Simulation summary

r2SCAN run on Zn4S3O (Pm-3m) (remark: doubtful: it includes the strain energy of another functional's geometry) finished: ΔH_mix relative to ZnO (Fm-3m) and ZnS (Fm-3m) = 166.8 meV/atom